Relaxed structures from a DFT study of interstitial O near the interface of amorphous HfO2 on amorphous InGaZnO4

They can include metastable forms and reference structures, such as a clean host or a free molecule. Learned potentials proposed many of the starting structures, and made any amorphous part.

A periodic cell (Ga40Hf80In40O321Zn40, charge +1, net moment 1 μB), relaxed in HSE06:
521
Lattice="11 11 0 -11 11 0 0 0 26.3517" pbc="T T T"
O -4.948 8.426 0.11
O 6.059 8.43 0.108
O -3.079 12.087 0.053
O 7.912 12.095 0.071
In -9.289 9.33 0.243
In 1.713 9.332 0.247
O 4.361 5.744 0.425
O 4.351 16.738 0.433
O -5.808 11.101 0.485
O 5.197 11.107 0.49
Ga 0.847 4.335 0.711
O -7.575 8.294 0.663
O 3.432 8.3 0.661
Ga 0.843 15.325 0.71
In -1.403 2.109 0.934
O -0.619 5.612 0.869
In -1.389 13.089 0.928
O -0.616 16.603 0.875
Zn -5.788 13.038 1.008
Zn 5.227 13.043 1.015
O 0.181 7.979 1.129
O 0.193 18.968 1.124
O -3.325 9.793 1.506
O 7.676 9.807 1.514
Zn -4.039 7.487 1.585
Zn 6.966 7.464 1.56
O -3.819 5.423 1.671
O -3.814 16.407 1.661
In -6.168 9.57 1.81
In 4.851 9.573 1.812
In -1.301 9.517 1.887
O -10.271 10.294 1.861
O 0.743 10.294 1.872
In -9.121 12.033 1.918
In 1.894 12.037 1.911
In -1.301 20.507 1.869
O 0.735 2.828 1.98
O 1.831 5.368 1.97
Zn -3.737 11.601 2.044
O 0.726 13.815 1.97
O 1.833 16.349 1.98
Zn 7.269 11.609 2.075
Ga -2.003 5.515 2.209
In 3.623 6.62 2.177
O -7.37 13.151 2.213
O 3.637 13.163 2.212
Ga -2.005 16.5 2.215
In 3.62 17.615 2.189
O -2.241 7.442 2.33
O -2.235 18.439 2.309
O -4.413 13.408 2.393
O 6.578 13.417 2.42
Ga 0.643 6.769 2.465
Ga 0.643 17.754 2.458
O -1.771 3.681 2.632
O -1.77 14.662 2.637
O -1.754 11.873 2.684
O 9.232 11.91 2.711
O -5.662 7.748 2.777
O 5.352 7.745 2.757
O -7.807 10.439 2.826
O 3.217 10.455 2.823
Zn 2.938 3.791 2.878
Zn 2.954 14.797 2.898
Zn -4.808 15.217 2.89
Zn 6.19 15.231 2.894
O 1.984 7.827 3.105
O 1.976 18.816 3.111
O -5.148 10.832 3.388
O 5.863 10.834 3.414
O 4.502 4.898 3.45
O 4.508 15.904 3.474
O -0.541 5.933 3.633
Ga -9.38 9.608 3.57
Ga 1.655 9.62 3.564
O -0.542 16.919 3.626
Zn -6.762 11.925 3.706
Zn 4.261 11.948 3.708
In 0.089 3.849 3.79
Zn -2.861 13.441 3.833
In 0.094 14.835 3.784
O -0.733 9.277 3.945
Zn 8.153 13.469 3.857
O -0.715 20.282 3.928
O -9.801 11.599 4.105
O 1.211 11.608 4.1
In -1.909 7.578 4.538
O -3.341 16.968 4.512
In -1.898 18.584 4.513
O 1.982 4.024 4.567
O -3.358 5.968 4.558
In -0.813 11.35 4.604
In 10.174 11.357 4.608
O 1.983 15.003 4.581
In -5.23 7.154 4.733
In 5.792 7.167 4.709
Ga -4.172 10.357 4.841
O 3.685 6.849 4.939
Ga 6.832 10.361 4.873
O -3.746 8.623 4.995
O 7.27 8.626 4.995
O -4.219 14.26 5.048
O 3.661 17.822 4.964
O 6.807 14.245 5.099
O -0.812 2.656 5.204
O -2.832 11.643 5.239
O -0.784 13.629 5.2
O 8.174 11.628 5.286
O -8.967 9.418 5.427
O 2.066 9.439 5.414
O -7.268 12.683 5.397
O 3.754 12.708 5.403
In 3.64 4.843 5.503
In 3.622 15.821 5.55
Ga -3.749 4.806 5.932
Ga -3.741 15.81 5.885
Ga 2.999 8.031 6.115
In -9 11.613 6.081
In 2.017 11.625 6.068
Zn -5.577 13.148 6.058
Zn 5.441 13.148 6.095
Ga 2.978 19.014 6.13
O -5.384 5.597 6.319
O -5.041 11.073 6.318
O -5.355 16.627 6.29
O 5.968 11.071 6.36
O -1.119 7.487 6.498
O -0.034 10.713 6.507
O -1.096 18.483 6.459
O -0.063 21.728 6.512
O -6.279 8.468 6.726
O 4.731 8.486 6.734
Zn 0.356 8.767 6.779
Zn 0.359 19.781 6.764
Ga -0.364 14.041 6.944
Ga -0.392 3.058 6.952
Ga -3.281 11.966 7.072
Ga 7.719 11.958 7.116
O 1.812 7.436 7.37
O -2.69 15.903 7.403
O 1.802 18.424 7.395
O 3.294 4.49 7.506
O 0.023 4.769 7.48
O -2.697 4.894 7.454
Ga -6.157 10.144 7.456
Ga 4.842 10.148 7.487
O 0.053 15.752 7.454
O 0.977 1.92 7.581
O 0.993 12.906 7.604
O 3.272 15.474 7.571
Ga -1.249 17.087 7.594
Ga -1.281 6.112 7.666
Zn -5.48 6.964 7.721
Zn 5.569 6.986 7.696
O -7.902 10.699 7.696
O 3.101 10.727 7.686
O -4.538 13.231 7.699
O -1.819 2.163 7.788
O -1.814 13.159 7.761
O 6.459 13.22 7.758
Zn 1.732 5.586 8.005
O -2.563 10.591 8.066
Zn 1.733 16.6 8.081
O 8.41 10.6 8.153
In -0.629 11.374 8.418
In 10.368 11.375 8.44
O -3.835 7.272 8.688
O 7.151 7.331 8.729
O 0.522 9.518 8.901
In -3.203 14.447 8.91
O 0.535 20.514 8.855
In -3.194 3.435 8.963
O -5.273 10.389 9.02
Zn 2.02 2.226 9.131
O 5.681 10.411 9.084
Ga 4.209 4.495 9.185
O 4.517 6.398 9.207
In -3.475 9.189 9.221
Ga -8.677 9.971 9.238
Ga 2.306 9.981 9.199
Zn 2.042 13.23 9.155
Ga 4.19 15.511 9.246
O 4.489 17.409 9.26
O -0.811 17.671 9.346
O -0.804 6.726 9.412
In 7.488 9.222 9.354
Zn -5.504 12.37 9.435
Zn 5.498 12.383 9.499
O -7.08 13.662 9.51
O 3.937 13.664 9.583
O 3.595 8.863 9.864
O 2.391 5.348 10.002
O -7.415 8.875 9.977
O -4.902 15.474 9.956
O 6.094 15.454 9.999
O 2.374 16.381 10.102
Ga -0.17 19.324 10.095
Ga -0.138 8.376 10.229
O -8.874 11.449 10.261
O 2.186 11.435 10.276
O 7.164 12.944 10.343
O -3.849 12.968 10.277
Ga 3.151 7.078 10.384
O -0.904 11.885 10.389
O 10.088 11.908 10.404
In -4.706 6.542 10.521
In 6.312 6.561 10.533
Ga 3.11 18.12 10.536
O -2.029 14.944 10.631
O -2 3.988 10.667
O -1.806 9.084 10.675
O -1.799 20.023 10.658
Ga -1.415 16.668 10.794
O 1.334 2.738 10.913
Ga -1.384 5.717 10.857
O 1.356 13.727 10.941
O 1.468 7.833 11.026
O -4.612 8.728 11.025
Ga 4.756 9.82 11.015
Ga -6.167 9.83 11.091
O 1.339 18.882 11.074
O 6.302 8.757 11.165
O -6.017 11.643 11.257
O 4.99 11.592 11.383
In -2.664 11.73 11.363
In 8.351 11.665 11.407
Ga 1.701 4.403 11.522
Zn 0.656 11.595 11.519
In -7.636 12.844 11.541
O -2.868 6.464 11.642
Zn -10.356 11.599 11.556
In 3.369 12.834 11.597
Ga 1.675 15.397 11.614
O -2.859 17.434 11.614
Zn 6.79 14.349 11.728
Zn -4.152 14.396 11.676
O 4.506 6.71 11.833
O 0.064 5.26 11.922
O -6.5 6.708 11.868
O -0.021 16.205 11.895
O 3.465 3.931 12.087
O 3.439 14.903 12.174
In -2.92 8.61 12.433
In -1.118 3.242 12.5
O 0.536 9.85 12.499
In -1.078 14.224 12.514
In -2.451 19.441 12.614
O 0.276 20.947 12.572
O 3.719 9.255 12.651
O -6.896 9.378 12.739
Ga 1.833 8.56 12.794
Ga 4.442 5.201 12.875
O -3.354 10.612 12.911
O -2.983 13.222 12.877
O 7.97 13.18 12.916
Ga 4.432 16.198 12.895
O 8.076 10.508 13.046
Ga 1.031 19.32 12.962
O -4.838 15.514 13.123
O 6.158 15.519 13.137
O -0.189 1.57 13.195
O -0.624 7.376 13.232
O -0.154 12.489 13.162
Zn 5.352 8.143 13.267
O -8.336 12.014 13.299
O 2.753 12.041 13.407
O -0.647 18.488 13.367
O 2.066 6.782 13.515
Zn -5.723 8.12 13.478
O 1.973 17.697 13.461
O 1.238 3.881 13.589
O 1.102 14.895 13.58
Zn -3.242 5.805 13.669
Zn -3.287 16.798 13.711
O -3.987 7.575 13.812
O 7.096 7.62 13.777
O -1.246 8.282 13.941
O -1.536 4.661 13.965
Zn -0.447 10.57 13.964
Zn 10.306 10.735 13.976
O -1.63 15.618 13.989
Hf 0.194 16.729 14.134
Hf 0.429 5.636 14.165
Zn -7.747 10.313 14.157
Zn 3.375 10.37 14.273
Hf 1.48 2.082 14.484
Hf 1.457 13.123 14.474
Hf -3.594 11.957 14.57
O 4.291 5.553 14.697
Hf 7.466 12.007 14.653
O 4.254 16.544 14.714
O 1.93 8.89 14.828
O 1.81 19.851 14.76
O -5.345 13.251 15.049
O 5.702 13.313 15.097
O 4.716 8.332 15.177
O -1.956 10.914 15.175
Hf 2.939 18.134 15.291
Hf 3.059 7.176 15.36
O -6.361 8.236 15.352
O 9.008 10.93 15.406
Hf -5.342 15.226 15.392
Hf 5.694 15.285 15.404
O -10.302 11.328 15.522
O 0.725 11.302 15.51
O -3.608 5.205 15.603
O -4.873 10.833 15.743
O 6.125 10.88 15.713
O -2.572 13.35 15.699
O 8.498 13.402 15.722
O -3.673 16.197 15.66
O -8.078 13.631 15.839
O 1.616 16.646 15.826
O 0.152 2.822 15.924
O 1.749 5.621 15.864
O -0.686 6.026 15.861
O 2.884 13.646 15.858
O 0.105 13.765 15.927
O -0.825 17.013 15.913
O -7.637 10.757 16.046
O 3.455 10.758 16.148
Hf -1.783 4.318 16.165
Hf -1.836 15.258 16.189
Hf -1.012 12.144 16.5
Hf -6.447 12.261 16.527
Hf -0.95 1.201 16.593
Hf 4.562 12.335 16.553
Hf 5.828 9.079 16.726
Hf -9.706 9.73 16.735
Hf -5.165 9.035 16.772
Hf 1.297 9.723 16.76
O -3.493 8.026 16.943
O 7.504 8.106 16.912
O -0.215 19.264 17.133
O 2.403 7.859 17.184
O -0.183 8.243 17.164
O 2.367 18.846 17.152
O -5.626 15.272 17.319
O 5.443 15.314 17.345
Hf 0.565 17.406 17.445
Hf 1.797 3.367 17.472
Hf 0.623 6.401 17.463
Hf 1.762 14.36 17.491
O -0.101 4.354 17.647
O -0.133 15.329 17.64
O 5.056 7.405 17.781
O -0.522 10.6 17.752
O 10.499 10.617 17.813
O -2.665 4.676 17.924
O -5.911 7.415 17.919
O -2.715 15.619 17.945
O -5.13 12.48 18.046
Hf -1.959 8.742 18.145
O 5.873 12.489 18.063
Hf -4.265 17.117 18.127
Hf -1.969 19.776 18.136
Hf -4.255 6.129 18.188
O -1.646 12.962 18.25
O -1.661 1.99 18.304
O -8.731 10.261 18.349
O -7.515 13.285 18.26
O 3.495 13.317 18.266
O 2.252 10.266 18.375
O -5.888 9.928 18.507
O 5.148 9.899 18.527
O -3.031 10.398 18.528
O 2.084 16.156 18.549
O 1.044 1.982 18.62
O 2.113 5.154 18.572
O 7.978 10.433 18.572
O 1.06 12.991 18.678
Hf -7.459 8.509 19.025
Hf 3.56 8.519 19.025
O -2.873 7.207 19.233
Hf -5.771 14.218 19.154
Hf 5.236 14.235 19.179
O -2.89 18.195 19.178
Hf -1.163 3.778 19.294
O -0.404 6.154 19.319
Hf -1.184 14.751 19.287
O -0.42 17.144 19.309
Hf -1.309 11.399 19.609
Hf 9.678 11.417 19.648
O -5.166 5.31 19.721
O 1.681 7.784 19.71
Hf -4.679 11.254 19.737
Hf -8.434 11.848 19.678
Hf 2.575 11.861 19.695
O -5.172 16.312 19.665
O 1.668 18.782 19.705
Hf 6.325 11.253 19.76
O -0.999 9.031 19.946
O -1.023 19.982 19.965
O -4.15 13.523 20.177
O 6.849 13.532 20.196
Hf 1.381 5.782 20.385
O -6.431 12.279 20.367
O 4.572 12.288 20.377
Hf 1.364 16.774 20.372
O -2.374 4.772 20.508
O -2.369 15.769 20.512
O 4.286 7.598 20.639
O -7.989 9.937 20.612
O 3.026 9.937 20.618
O -10.464 11.178 20.605
O 0.542 11.183 20.605
O -1.272 2.199 20.741
O 0.415 4.049 20.722
O -6.738 7.608 20.666
O -1.278 13.175 20.71
O 0.403 15.039 20.715
O -6.81 14.835 20.794
O 4.175 14.838 20.804
Hf -1.74 6.658 20.925
O -2.879 11.159 20.89
O 8.115 11.182 20.933
Hf -1.755 17.675 20.896
Hf 0.803 9.142 21.038
Hf 0.791 20.131 21.039
O -5 9.925 21.438
O 6 9.927 21.445
O -8.72 13.011 21.375
O 2.281 13.007 21.395
Hf 4.667 5.729 21.59
Hf 4.661 16.732 21.606
O 0.158 7.033 21.748
Hf -3.471 14.572 21.745
O 0.146 18.026 21.74
Hf -3.461 3.576 21.764
Hf 0.391 2.243 21.874
O -3.058 7.825 21.877
Hf 0.38 13.234 21.858
O -3.074 18.829 21.864
O 2.551 5.945 21.986
O 2.535 16.933 21.978
O -4.499 5.229 22.293
Hf -6.809 9.237 22.253
Hf 4.196 9.242 22.26
Hf -6.867 13.339 22.322
Hf 4.134 13.344 22.332
O -4.498 16.232 22.271
Hf -3.089 9.779 22.375
Hf 7.913 9.778 22.392
O 2.087 8.7 22.598
O -0.912 9.556 22.564
O 2.079 19.692 22.594
O -0.918 20.561 22.571
O -2.069 5.595 22.838
O -6.947 11.239 22.845
O -2.071 16.61 22.837
O 4.057 11.24 22.852
O -4.826 13.446 22.892
O 6.174 13.453 22.903
O -5.916 7.4 23.091
O 5.083 7.402 23.084
O -2.249 2.866 23.227
O 4.143 4.289 23.211
O -2.242 13.862 23.193
O 4.142 15.294 23.22
Hf 1.536 6.979 23.448
O 0.604 11.819 23.446
Hf 1.53 17.968 23.439
O 0.606 0.822 23.453
O 0.418 3.396 23.527
O 0.416 14.389 23.516
Hf -3.761 6.738 23.566
Hf -3.757 17.736 23.56
O -2.481 11.121 23.998
O 8.518 11.116 24.024
O -3.759 8.786 24.1
O 7.246 8.781 24.107
Hf -1.306 4.415 24.329
O -7.748 13.117 24.298
O 3.256 13.118 24.305
Hf -1.306 15.412 24.306
Hf -0.593 10.412 24.364
Hf 10.408 10.415 24.374
O -7.031 9.283 24.499
O 3.976 9.284 24.501
Hf -3.637 12.979 24.541
O 0.093 6.027 24.575
O -4.872 11.331 24.593
O 6.13 11.333 24.598
Hf 7.351 12.992 24.564
O 0.091 17.02 24.574
O 2.953 6.36 24.696
O 2.949 17.357 24.693
O -5.117 5.874 24.896
O 0.629 8.634 24.892
Hf -6.868 11.251 24.875
Hf 4.135 11.252 24.882
O -5.116 16.87 24.884
O 0.622 19.633 24.89
Hf 1.202 2.064 25
Hf 1.199 13.064 24.989
Hf 3.975 4.371 25.173
O -2.501 6.393 25.228
Hf 3.973 15.37 25.182
O -2.505 17.395 25.232
Hf -6.428 7.44 25.315
Hf 4.58 7.44 25.312
O -2.809 3.657 25.518
O -2.818 14.653 25.479
Hf -0.839 7.282 25.845
Hf -3.713 10.029 25.779
Hf 7.292 10.037 25.786
O -5.482 14.113 25.775
O 5.527 14.111 25.774
Hf -0.839 18.273 25.846
O -0.184 0.79 25.927
O -0.294 3.324 25.931
O -1.692 9.249 25.869
O -0.177 11.782 25.919
O -0.301 14.32 25.921
O -1.688 20.248 25.885
O 2.231 3.702 25.999
O 2.225 14.7 25.995
O -8.613 11.379 26.128
O 2.391 11.378 26.13
Zn -4.196 4.803 26.236
Zn -4.199 15.788 26.225
